| Crystal | Symmetry | System | Method | VBM depth below vacuum [eV] |
|---|---|---|---|---|
| half-Heusler YNiBi | F-43m | (100) surface, ending in half a plane of Ni over YBi, from the bulk band edges | HSE06 | 3.61 |